First-principles data

## pristine (-111) facet of m-HfO2, F atom (in F5W; bonded to W; 1.9 Å above the adsorbate-free surface's top heavy atom; one of 2 alike) of the adsorbed product of the step WF6 → WF5* + F*, coverage 0.76 per nm²
PBEsol ΔSCF on r²SCAN+rVV10 geometries results
remark: its lab check passed, but had no case like this; the product may have lower forms; less sure, as electrons probably drifted into a level that the hole pulls down
EB(F 1s) (adsorbate-free surface E_vac = 0, calibrated to one experimental line): 690.54 eV